We ran r2SCAN+rVV10 on the reaction O-H* + SiH3(NiPr2) → O-SiH3* + HNiPr2 (first ligand exchange) on hydroxylated monoclinic HfO2(-111), with 2.3 terminal OH, 2.3 bridging OH and 2.3 H2O per nm² (1.31 nm² cell) (remark: this method missed its lab check on barriers; a higher saddle may lie on the way) and found that its activation barrier (from the adsorbed state) is 0.24 eV and its transition-state energy (relative to the separated reactants) is -0.53 eV.